crystal & symmetry & case & method & remark & surface energy [J/m²] \\
\hline
Pd6 Pt2 V1(100) surface & #69 & 5.8 Å film & r2SCAN+SOC & doubtful: it includes the strain energy of another functional's geometry & 1.94 \\
C5 Ta3 W2(010) surface & #71 & 8.8 Å film & r2SCAN+SOC & doubtful: it includes the strain energy of another functional's geometry & 1.32 \\
In3 Mg1 Sr1(100) surface & #119 & 4.7 Å film & MACE-MPA-0 (machine-learned potential) & - & 0.56 \\
AuInSn & F-43m & (110) surface, 4.7 Å film & PBEsol & - & 0.67 \\